According to PBE, a neutral Ni-on-Si antisite in CoNiSi4 [P4/mmm] (24-atom cell) has a density of states within about 0.4 eV of the Fermi level of 0.366 states/eV per atom.

At the BLYP level, Ti4C3N [R-3m, #166] shows a density of states within about 0.4 eV of the Fermi level of 0.218 states/eV per atom.

According to r2SCAN, a neutral Pt monovacancy (next to 4 Ge, 4 Ni and 2 Si) in Pt2Ni2SiGe3 [Pm, #6] (32-site supercell) has a density of states within about 0.4 eV of the Fermi level of 0.311 states/eV per atom.

At the rev-vdW-DF2 level, S incorporated on the Se sublattice in PtSeTe [P3m1, #156] (substituted fraction x = 1/9) shows a density of states within about 0.4 eV of the Fermi level of 0.299 states/eV per atom.

According to PBE, O substituting for N (next to 3 Hf and 3 Nb) in Hf3ZrNb4N8 [P-6m2] (1 in 16) has a density of states within about 0.4 eV of the Fermi level of 0.358 states/eV per atom.

According to revTPSS, a neutral Al monovacancy (site 4 of 4) in Ti2NbAl9 [P-1, #2] (24-site supercell) has a density of states within about 0.4 eV of the Fermi level of 0.520 states/eV per atom.

According to LDA, IrCo2NiAl4 [Pmmm, #47] has a density of states within about 0.4 eV of the Fermi level of 0.478 states/eV per atom and a largest spin moment on one atom of 0.049 μB.

At the LDA level, a neutral W vacancy (next to 6 Ge and 4 Si) in W4Ge3Si5 [Amm2] (24-atom cell) shows a density of states within about 0.4 eV of the Fermi level of 0.237 states/eV per atom.

At the LDA level, Sn incorporated on the Ti sublattice in δ-titanium(II) hydride [Fm-3m, #225] (substituted fraction x = 1/16) shows a density of states within about 0.4 eV of the Fermi level of 0.481 states/eV per atom.

At the r2SCAN level, Mg incorporated on the Ag sublattice in alpha′-Ag3In (substituted fraction x = 1/24) shows a density of states within about 0.4 eV of the Fermi level of 0.295 states/eV per atom.

According to LDA, a neutral Y monovacancy in yttrium monoselenide [I4/mmm, #139] (32-atom supercell at -2% (001) epitaxial strain) has a density of states within about 0.4 eV of the Fermi level of 0.414 states/eV per atom.

At the PBE level, TaNb2Ge6 [C222, #21] shows a density of states within about 0.4 eV of the Fermi level of 0.357 states/eV per atom and an energy of mixing from TaGe2 and NbGe2 in the P6222 structure of -1.196 meV/atom.

At the r2SCAN level, Mn substituting for V in TiVSi4 [Amm2] (1 in 6) shows a density of states within about 0.4 eV of the Fermi level of 0.394 states/eV per atom, a spin polarisation near the Fermi level of 4.81 %, a net spin moment of the cell of 3.514 μB and a largest spin moment on one atom of 2.632 μB.

At the PBE level, Hf2CN [R-3m, #166] shows a density of states within about 0.4 eV of the Fermi level of 0.204 states/eV per atom.

According to r2SCAN, NbWSe2Te2 [P3m1, #156] (remark: doubtful) has a density of states within about 0.4 eV of the Fermi level of 0.429 states/eV per atom.

At the PBE+D3(BJ) level, a neutral Nb-on-Mo antisite (site 3 of 3) in NbMo3S8 [Pmm2] (24-atom cell) (remark: doubtful) shows a density of states within about 0.4 eV of the Fermi level of 0.364 states/eV per atom.

At the r2SCAN level, Bi substituting for Sn in GaSn [I-4m2] (1 in 16) shows a density of states within about 0.4 eV of the Fermi level of 0.473 states/eV per atom.

At the PBE+D3(BJ) level, a neutral W monovacancy in WTaS4 [P-6m2, #187] (24-site supercell) shows a density of states within about 0.4 eV of the Fermi level of 0.633 states/eV per atom.

According to r²SCAN+D3(BJ)-ATM, a neutral Ti monovacancy in C54 titanium digermanide (36-site supercell) has a density of states within about 0.4 eV of the Fermi level of 0.423 states/eV per atom.

According to r²SCAN+D3(BJ), TiMoS2Te2 [P3m1, #156] has a density of states within about 0.4 eV of the Fermi level of 0.350 states/eV per atom.

According to r2SCAN, Sc incorporated on the Mg sublattice in C15 MgZn2 [Fd-3m, #227] (substituted fraction x = 1/8) has a density of states within about 0.4 eV of the Fermi level of 0.290 states/eV per atom.

At the PBE+D3(BJ) level, Cl incorporated on the S sublattice in Janus PtSSe (dopant: Cl, 11.1%) shows a density of states within about 0.4 eV of the Fermi level of 0.255 states/eV per atom.

At the r2SCAN level, a neutral Sc vacancy (site 4 of 4) in Sc5Ta5Ge6 [Pm] (32-atom cell) shows a density of states within about 0.4 eV of the Fermi level of 0.543 states/eV per atom.

According to LDA, neutral Mn on the Si site in MoMn2Si [Fm-3m, #225] (32-site supercell) has a density of states within about 0.4 eV of the Fermi level of 0.610 states/eV per atom, a spin polarisation near the Fermi level of 5.23 %, a net spin moment of the cell of 0.904 μB and a largest spin moment on one atom of 0.826 μB.